Q: What does CCSD(T)//ωB97X-D3(BJ) give for the gas-phase dissociation PhCF3 → C7H5F2 (SMILES F[C](F)c1ccccc1) + F (parent molecule: trifluoromethylbenzene) (remark: not checked against measurements)?
A: The bond dissociation energy at 0 K is 5.13 eV.

Q: What does r2SCAN-D4//ωB97X-D3(BJ) give for the gas-phase dissociation Pt(vtms)(CO)2 → Pt(CO)2 + SiMe3(vinyl) (vtms: vinyltrimethylsilane) (remark: not checked against measurements)?
A: The bond dissociation energy at 0 K is 1.43 eV.

Q: What does ωB97M-V//ωB97X-D3(BJ) give for the gas-phase dissociation W(CO)4(NCMe) → W(CO)3(NCMe) + CO (NCMe: acetonitrile) (remark: not checked against measurements)?
A: The bond dissociation energy at 0 K is 1.87 eV.

Q: What does ωB97M-V//ωB97X-D3(BJ) give for Nb(CF3)Cl4 → NbCl4 + CF3 (gas phase) (remark: not checked against measurements)?
A: The bond dissociation energy at 0 K is 1.41 eV.